DFT results

Task: estimate the r2SCAN result for YV6Sn4Ge2 [P6/mmm].
Answer: R at λ = 450 nm 46 %, R at λ = 550 nm 50 %, R at λ = 633 nm 50 % and R at λ = 650 nm 51 %

Task: estimate the r2SCAN result for Pd6Ca2B [#123].
Answer: R at λ = 450 nm 53 %, R at λ = 550 nm 54 %, R at λ = 633 nm 55 % and R at λ = 650 nm 56 %

Q: What does r2SCAN give for Ga2Pd7Ca3 [#166]?
A: The R at λ = 450 nm is 54 %, the R at λ = 550 nm is 60 %, the R at λ = 633 nm is 61 % and the R at λ = 650 nm is 62 %.

Q: What does r2SCAN give for Au2Cu2Hf [#166]?
A: The R at λ = 450 nm is 47 %, the R at λ = 550 nm is 45 %, the R at λ = 633 nm is 47 % and the R at λ = 650 nm is 47 %.

Q: What does r2SCAN give for Pt9Y2Ge [#123]?
A: The R at λ = 450 nm is 61 %, the R at λ = 550 nm is 55 %, the R at λ = 633 nm is 54 % and the R at λ = 650 nm is 54 %.

Task: estimate the r2SCAN result for Ni2Hf2P3 [#12].
Answer: R at λ = 450 nm 44 %, R at λ = 550 nm 46 %, R at λ = 633 nm 48 % and R at λ = 650 nm 49 %

Task: estimate the r2SCAN result for In5PdBa [#123].
Answer: R at λ = 450 nm 66 %, R at λ = 550 nm 70 %, R at λ = 633 nm 74 % and R at λ = 650 nm 74 %

Task: estimate the r2SCAN result for Ga2Zn4La [#65].
Answer: R at λ = 450 nm 63 %, R at λ = 550 nm 61 %, R at λ = 633 nm 63 % and R at λ = 650 nm 62 %

Q: What does r2SCAN give for NaCl-type ScAs?
A: The R at λ = 450 nm is 41 %, the R at λ = 550 nm is 42 %, the R at λ = 633 nm is 43 % and the R at λ = 650 nm is 43 %.

Q: What does r2SCAN give for Zn4Ag8Y [#139]?
A: The R at λ = 450 nm is 66 %, the R at λ = 550 nm is 76 %, the R at λ = 633 nm is 79 % and the R at λ = 650 nm is 80 %.

Task: estimate the r2SCAN result for MnRhIrGa [F-43m].
Answer: R at λ = 450 nm 50 %, R at λ = 550 nm 51 %, R at λ = 633 nm 49 % and R at λ = 650 nm 50 %

Task: estimate the r2SCAN result for Ga3MnSc4 [#166].
Answer: R at λ = 450 nm 51 %, R at λ = 550 nm 51 %, R at λ = 633 nm 49 % and R at λ = 650 nm 49 %